Simulation summary

| Formula | Space group | Case | Theory | Remark | Result | experimental value |
|---|---|---|---|---|---|---|
| WHfLi2O6 | R-3 | - | HSE06 | - | lowest optical phonon at the zone centre (negative if imaginary) 110.9 cm⁻¹ | - |
| Na6S2Se | I4/mmm | - | HISS | - | computed smallest direct gap 3.698 eV | - |
| GaN | - | +2% biaxial (10-10) strain at constant perpendicular cell length | PBEsol | - | lowest optical phonon at the zone centre (negative if imaginary) 136.6 cm⁻¹; mean electronic relative permittivity 6.131; long-wavelength refractive index (mean over directions) 2.476 | unstrained GaN (P63mc): electronic permittivity = 5.5; unstrained GaN (wurtzite, P63mc): refractive index = 2.3 (infrared) |
| Pd5IrAs | P4/mmm | - | r2SCAN | - | density of states within about 0.2 eV of the Fermi level 0.726 states/eV per atom; spin polarisation near the Fermi level -29.29 %; largest spin moment on one atom 1.073 μB | - |
| AlGa4BN6 | R3 | P = 6 GPa | HSE06 | - | change in volume -2.558 % | - |
| Sn5Ge2Si3 | R3m | P = 1 GPa | PBEsol | - | density of states within about 0.2 eV of the Fermi level 0.194 states/eV per atom | - |
| TaMg3N3 | Cmcm | -1% equibiaxial strain in (100) | r2SCAN+SOC | - | volume 12.9 Å³/atom | - |
| NaLiTlSb | R3m | - | PET-OMat-S (machine-learned potential) | without LO-TO splitting | highest zone-center phonon 334 cm-1 | - |
| Rh3CuSc2Si4 | C222 | - | r2SCAN | - | mean distance from Cu to its 4 nearest neighbours 2.361 Å | - |
| 2H-SiGe | - | P = 6 GPa | HSE06 | - | computed smallest direct gap 1.346 eV | - |
| NbSrNO2 | I4cm | ε_[110] = +0.5%, uniaxial | r2SCAN+rVV10 | - | computed band gap 1.64 eV | unstrained NbSrNO2 (phase not stated): band gap = 1.8 eV |
| 1T-SnS2 | - | ε_[11-20] = +1.6%, uniaxial | PBEsol on HSE06 bands + SOC | - | electron mobility at 300 K (mean over directions) 73.00 cm²/(V s); electron mobility at 300 K (along the stress) 116.1 cm²/(V s); electron mobility at 300 K (across the stress, on average) 51.44 cm²/(V s); hole mobility at 300 K (mean over directions) 10.56 cm²/(V s); hole mobility at 300 K (along the stress) 3.319 cm²/(V s); hole mobility at 300 K (across the stress, on average) 14.19 cm²/(V s) | SnS2 (P-3m1): electron mobility = 18 cm²/(V s) (Hall mobility, n-type) |
| Al3Co | P63/mmc | - | LDA | - | volume 13.4 Å³/atom | - |
| D022 Ni3W | - | P = 5 GPa | r2SCAN | - | density of states within about 0.2 eV of the Fermi level 0.631 states/eV per atom; mean Fermi velocity 3.321 10⁵ m/s | - |
| Ni4Ca3SrC4 | I-42m | - | revTPSS | doubtful: it includes the strain energy of another functional's geometry | energy of mixing from CaNiC and SrNiC in the P42/mmc structure 4.794 meV/atom | - |
| Ge2HfN4 | R3m | - | HSE06 | - | computed band gap 2.26 eV | - |
| Ta3MnRh4 | I4/mmm | - | r2SCAN+SOC | - | magnetic moment 0.44 μB/atom | - |
| BaSiP2O8 | C2/m | ε_[010] = -2%, uniaxial | r2SCAN | - | computed band gap 6.18 eV | - |
| GaSnCu2P4 | I-4 | - | r2SCAN | - | formation energy -0.07 eV/atom | - |
| AgKPCl6 | C2 | - | r2SCAN+SOC | - | density of states within about 0.2 eV of the Fermi level 0.338 states/eV per atom | - |
| Pb2O3 | P21/c | +3% uniaxial strain along [100] | HSE06 | - | computed smallest direct gap 2.164 eV | - |
| V3Si2 | P4/mbm | - | HSE06 | - | computed band gap 0.00 eV | - |
| RhMnTiGe | F-43m | - | LAK | - | hole mass (harmonic mean over directions) 0.376 m_e | - |
| Cd2Ge2AsP3 | C2 | +2% [100] uniaxial strain, lateral dimensions fixed | PBEsol | without LO-TO splitting | highest zone-center phonon 355 cm-1 | - |
| CeTeCl | P4/nmm | - | rMS-RPBEl | - | formation energy -1.72 eV/atom | - |
| ZnNi2IrB | P4/mmm | - | HSEsol | - | density of states within about 0.2 eV of the Fermi level 0.118 states/eV per atom | - |
| PdNi2Ga | P4/mmm | +0.8% biaxial strain in the (110) plane | r2SCAN | - | magnetic moment 0.23 μB/atom | - |
| CuWHf | P4/nmm | - | HSE06 | - | computed band gap 0.00 eV | - |
| Pd6CuAu2Zn3 | Cmmm | - | r2SCAN+SOC | - | volume 14.6 Å³/atom | - |
| HfSiC2 | P63mc | P = 5 GPa | r2SCAN | - | lowest optical phonon at the zone centre (negative if imaginary) 46.99 cm⁻¹; mean lattice thermal conductivity at 300 K 38.65 W/(m K); lattice thermal conductivity across the c axis at 300 K 45.47 W/(m K); lattice thermal conductivity along the c axis at 300 K 25.00 W/(m K); mean lattice thermal conductivity at 300 K with a single isotope of each element 39.78 W/(m K) | - |
| zinc blende ZnS | F-43m | +2% [001] uniaxial strain, lateral dimensions fixed | PBEsol+U+D3(BJ)-ATM | - | energy relative to the unstrained cell 2.582 meV/atom; uniaxial stress, positive in tension 2.154 GPa | - |
| rock-salt CdS | Fm-3m | +4.5% uniaxial strain along [001] | vdW-DF-C09 | - | energy relative to the unstrained cell 14.56 meV/atom; uniaxial stress, positive in tension 4.820 GPa | - |